First-principles data

According to DFT (PBE), Na4BaS2Br2 (space group P4/mmm, no. 123) has a ΔHf of -1.43 eV atom⁻¹.
At the DFT-LDA level, Ca2BiTaO6 (space group I4/m, no. 87) shows a ΔHf of -2.76 eV atom⁻¹.
At the SevenNet-0 (machine-learned potential) level, BiScAl2O6 (space group R3, no. 146) shows a ΔHf of -2.66 eV atom⁻¹.
At the DFT (PBE) level, SiGeO4 (space group Cmmm) shows a ΔHf of -2.04 eV atom⁻¹.
At the DFT (PBEsol) level, NaTl-type LiCd (space group Fd-3m, no. 227) shows a ΔHf of -0.27 eV atom⁻¹.
At the DFT (PBE) level, TiTaO4 (space group I41md, no. 109) shows a ΔHf of -2.87 eV atom⁻¹.
According to r2SCAN meta-GGA, KAgGeS3 (space group P21, no. 4) has a ΔHf of -0.69 eV atom⁻¹.
At the DFT (PBEsol) level, W2TiVO8 (space group Cm, no. 8) (remark: doubtful: it relaxed to a cell whose proportions differ from the given one's by over 8%) shows a ΔHf of -2.33 eV atom⁻¹.